compound; space group; case; method; remark; result
InGa2Bi3; I-4m2; +1% biaxial strain in the (001) plane; PBE; -; strain perpendicular to the (001) plane -1.098 %
HfY2GeO7; Cm, monoclinic; -; r²SCAN; doubtful; directional harmonic mean hole mass ⟨1/mh*⟩⁻¹ 3.894 mₑ
LiCa2Al; Fm-3m; -; PBEsol; -; "electronic density of states near the Fermi level (within about 0.2 eV) 0.637 states/eV per atom; mean carrier speed at the Fermi energy 3.487 10⁵ m/s; direction-averaged Drude plasma frequency 2.822 eV; orientation-averaged ρλ product 21.07 10⁻¹⁶ Ω m²"
Pt3AlAgO8; R3m, rhombohedral; ε_biax = -2% in the (0001) plane; MACE-MPA-0+D3(BJ) (machine-learned potential); -; "E(ε) − E(0) 8.208 meV/atom; mean in-plane stress (negative in compression) -5.630 GPa"
AlRe2B2; Cmmm, orthorhombic; -; PET-OMat-S (machine-learned potential); -; "Voigt–Reuss–Hill shear modulus 123.7 GPa; E_Hill 324.4 GPa; VRH Poisson's ratio 0.311; vL (polycrystal) 5.895 km s⁻¹; transverse elastic wave velocity in the polycrystal 3.085 km s⁻¹; θD from elastic constants 465.4 K"
AlTaTiC; P-3m1, trigonal; ε_biax = -1.5% in the (0001) plane; PET-OMat-S (machine-learned potential); -; V/N 14.0 Å^3/atom
GaIn3Se2S2; P3m1, trigonal; under 3 GPa; HSE06@PBE; -; calculated minimum direct band gap 1.372 eV
InGaP2; P-4m2; on the lattice of InGaAs2; PET-OMAD-S+D3(BJ) (machine-learned potential); -; "C44 41.72 GPa; VRH Poisson's ratio 0.198; vL (polycrystal) 4.633 km s⁻¹; transverse elastic wave velocity in the polycrystal 2.844 km s⁻¹; θD from elastic constants 321.3 K"
AlB7N8; P-6m2, hexagonal; under 1 GPa; r2SCAN+D3(BJ); -; "lattice parameter along the a axis 2.599 Å; cell length c 26.11 Å; calculated density 2.334 g/cm3; average nearest-neighbour interatomic distance 1.501 Å; smallest first-neighbour distance of aluminum 1.501 Å; maximum first-shell bond length around aluminum 1.501 Å"
magnesium thiochromite (MgCr2S4); Fd-3m, cubic; -; LDA; -; highest spin magnetic moment among all atomic sites 2.972 μB
RuScP; P-62m, hexagonal; -; r²SCAN; -; calculated E_gap 0.00 eV
CdBe3S2Se2; P3m1; -; PBE; -; ΔHf -0.77 eV atom⁻¹
Mo5W3; Cmm2, orthorhombic; +3.6% [100] uniaxial strain, lateral dimensions fixed; EAM (force field); -; "E(ε) − E(0) 28.24 meV/atom; tension-positive uniaxial stress 15.07 GPa"
Ga6In2Se5S3; P3m1, trigonal; ε_biax = -2.25% in the (0001) plane; PBE+D3(BJ); -; V/N 23.6 Å^3/atom
In3GaTe2Se2; P3m1; +3% biaxial strain in the (0001) plane, other dimensions held; PET-OMAD-S+D3(BJ) (machine-learned potential); -; "E(ε) − E(0) 13.75 meV/atom; mean in-plane stress (negative in compression) 2.375 GPa"
Pt2Mo-type VNi2; Immm; +3% uniaxial strain along [100]; PBEsol; -; "electronic density of states near the Fermi level (within about 0.2 eV) 0.888 states/eV per atom; mean carrier speed at the Fermi energy 3.201 10⁵ m/s; E(ε) − E(0) 4.924 meV/atom; tension-positive uniaxial stress 4.146 GPa"